First-principles data

| formula | space group | functional | remark | mh* (harmonic average over directions) [mₑ] |
|---|---|---|---|---|
| InAlO3 | I4/mcm | PBE | doubtful | 2.358 |